{"compound": "TlAl3Te5", "space_group": "R32", "method": "DFT-HSE06", "calculated lowest direct bandgap [eV]": 2.08}